| formula | symmetry | system | method | remark | result | experiment |
|---|---|---|---|---|---|---|
| Co4NiIr5 | P2/c | - | DFT (r2SCAN) | - | K0 278 GPa | - |
| Bi2IrO5 | Immm | - | r2SCAN+rVV10 | - | cell volume per atom 13 Å^3/atom | - |
| V2AgAl | P4/nmm | - | DFT (r2SCAN) | - | D_calc 6.50 g/cm³; atomization energy per atom 4.12 eV atom⁻¹; electronic DOS g(EF) 0.44 per eV per atom | - |
| Ti2NiB3 | R-3m | (0001)-oriented surface, NSP calculation | DFT (r2SCAN) | - | E_surf 1.6 J/m2 | - |
| NiTeO3 | Pnma | - | a study of an altermagnet's splitting in HSE06 (with r2SCAN+U's k-mesh correction) | from a coarse k-mesh | average altermagnetic spin splitting (HSE06) 0.027 eV | - |
| NbVMnH | C2/m | double counting: fixed, bands: pbesol, kelvin: 600 | PBEsol+DMFT at 600 K with a fixed double counting, paramagnetic | - | paramagnetic DMFT band gap 0.0 eV; effective mass enhancement from dynamical mean-field theory 1.68; DMFT Sommerfeld coefficient Cel/T per formula unit 22.3 mJ/(mol K²); maximum single-axis long-lived local moment of the paramagnetic phase from DMFT 0.99 Bohr magnetons; largest instantaneous local magnetic moment along one axis from DMFT 2.27 Bohr magnetons | - |
| ScTiO3 | R-3 | - | DFT (r2SCAN) | - | shear modulus G 81 GPa; Young modulus 214 GPa | - |
| ZnGa2SiO6 | Imma | - | DFT (r2SCAN) | - | cell volume per atom 10 Å^3/atom | - |
| Sr3Sc2Si3O12 | Ia-3d | - | DFT (r2SCAN) | - | D_calc 4.23 g/cm³; ΔE vs. competing phases 4 meV/atom; atomization energy per atom 6.49 eV atom⁻¹ | - |
| Co2MnGe | Fm-3m | (110)-oriented surface | DFT (r2SCAN) | - | E_surf 2.1 J/m2 | - |
| FeNi2Bi | Pmna | - | r2SCAN+rVV10 | - | D_calc 9.16 g/cm³; ΔE vs. competing phases 42 meV/atom; atomization energy per atom 4.37 eV atom⁻¹; electronic DOS g(EF) 0.45 per eV per atom | - |
| MoF3 | Cmcm | - | r2SCAN+U | - | D_calc 3.68 g/cm³; ΔE vs. competing phases 15 meV/atom | MoF3 (R-3c): density 4.64 g/cm³ |